Computed values

r²SCAN+rVV10 run on short-circuited TaC(110)/wurtzite AlN(0001)/TaC(110) capacitor, 8 cation planes thick, rock-salt TaC strained to fit the film, abrupt single-domain model, at the interface that the polarization points toward (remark: not checked against measurements; an electrode reconstructed) finished: density of atomic contacts across the interface between film-side N and electrode-side Ta = 1.2 per nm², smallest interatomic separation between film-side N and electrode-side Ta = 2.84 angstrom, average contact length d_avg from nitrogen in the film to tantalum in the electrode = 2.84 angstrom
optB88-vdW//rev-vdW-DF2 run on the reaction CH3CH2I* → CH3CHI* + H* on Ru(0001) precovered with 11.8 F per nm², 1.02 nm² cell (remark: the same calculation in rev-vdW-DF2 missed its lab check on clean surfaces' barriers; the barrier may be far too high, as the path may not begin at the reactant's lowest pose; the clean surface's value is doubtful) finished: change in transition-state energy from the clean surface, with both energies relative to the gas = 1.64 eV
rev-vdW-DF2 run on rutile SnO2, clean (110) surface, ordered monolayer of the sulfonic acid C18H38O3S (R-SO3H → RSO3* + H*, R = octadecyl, H* on a surface anion) (remark: not checked against measurements; sensitive to the slab's thickness; a small difference, which magnifies errors) finished: ΔE_rxn per additional molecule for a coverage change from 2.33 to 3.11 nm⁻² (exothermic if negative) = -3.2 eV
HSE06 run on ZrSiO4 in I41/amd, Re on Zr's site (remark: a charge may not be stable; the carriers may be the host's own) finished: lowest value of q among the stable charge states = -3 e
rev-vdW-DF2//r²SCAN+rVV10 run on anatase TiO2(001) ALD starting surface with 4.7 terminal hydroxyls (OH) per nm², reaction O-H* + Ta(NMe2)5 → O-Ta(NMe2)4* + HNMe2 (first ligand exchange), 1.28 nm² slab cell (remark: r2SCAN+rVV10 missed its lab check on barriers; no saddle was found; the barrier from the intact adsorbed state is unknown) finished: Ea,overall incl. desorption (largest energy increase from any state to a later one) = 0.67 eV
r2SCAN run on one Sc interstitial in organosilicate glass (SiCOH) with one CH3 per Si, charge state q = +1, lowest-energy site per supercell, averaged over supercells (remark: the glass is a bond-switching model) finished: net atomic charge of Sc from Bader analysis = 2.07 e, spin moment of the whole cell (N↑ − N↓) = 0.0 μ_B
RPBE//rev-vdW-DF2 run on breakdown of Hf(NH)Br4 already adsorbed on Hf/N-terminated HfN(100) into HfBr4* and NH* (remark: this method puts whole depositions too far uphill) finished: reaction energy relative to isolated adsorbed species, without coadsorbate interactions = 1.00 eV
optB86b-vdW on r²SCAN geometries run on tetragonal moly disilicide in I4/mmm, Y_Si defect (remark: not checked against measurements; may not be converged with the cell's size) finished: defect formation energy of dissolved Y, chemical potentials fixed by bulk Y and bulk Si = 2.74 eV